Simulation summary

tilasite (AsCaFMgO$_{4}$) / Boltzmann equation in r²SCAN / share of the lattice thermal conductivity that is tunnelling between modes at 300 K by the Boltzmann equation in r2SCAN: 23.51 % / ratio of the best direction's lattice thermal conductivity to the worst's at 300 K by the Boltzmann equation in r2SCAN: 1.26 / lattice thermal conductivity in its worst direction at 300 K by the Boltzmann equation in r2SCAN: 2.22 W/(m K) / mean width of the phonons, as a share of their frequency, at 300 K by the Boltzmann equation in r2SCAN: 3.89 % / mean lattice thermal conductivity in r2SCAN at 300 K: 2.43 W/(m K)
trigonal Cu$_{3}$RbSe$_{2}$ [P$\bar{3}$m1, No. 164] / Boltzmann equation in r²SCAN / share of the lattice thermal conductivity that is tunnelling between modes at 300 K by the Boltzmann equation in r2SCAN: 15.20 % / ratio of the best direction's lattice thermal conductivity to the worst's at 300 K by the Boltzmann equation in r2SCAN: 1.39 / lattice thermal conductivity in its worst direction at 300 K by the Boltzmann equation in r2SCAN: 0.81 W/(m K) / mean width of the phonons, as a share of their frequency, at 300 K by the Boltzmann equation in r2SCAN: 6.40 % / mean lattice thermal conductivity at 300 K by the Boltzmann equation in r2SCAN: 1.02 W/(m K)
chalcopyrite As$_{2}$BeSi / Boltzmann equation in r²SCAN+rVV10 / share of the lattice thermal conductivity that is tunnelling between modes at 300 K by the Boltzmann equation in r2SCAN: 0.34 % / ratio of the best direction's lattice thermal conductivity to the worst's at 300 K by the Boltzmann equation in r2SCAN: 1.02 / lattice thermal conductivity in its worst direction at 300 K by the Boltzmann equation in r2SCAN: 126.68 W/(m K) / mean width of the phonons, as a share of their frequency, at 300 K by the Boltzmann equation in r2SCAN: 0.20 % / mean lattice thermal conductivity in r2SCAN with dispersion forces at 300 K: 127.6 W/(m K)
orthorhombic LiNaSe [Pnma, No. 62] / Boltzmann equation in r²SCAN+rVV10 / share of the lattice thermal conductivity that is tunnelling between modes at 300 K by the Boltzmann equation in r2SCAN: 4.62 % / ratio of the best direction's lattice thermal conductivity to the worst's at 300 K by the Boltzmann equation in r2SCAN: 1.22 / lattice thermal conductivity in its worst direction at 300 K by the Boltzmann equation in r2SCAN: 3.30 W/(m K) / mean width of the phonons, as a share of their frequency, at 300 K by the Boltzmann equation in r2SCAN: 2.11 % / mean lattice thermal conductivity in r2SCAN with dispersion forces at 300 K: 3.6 W/(m K)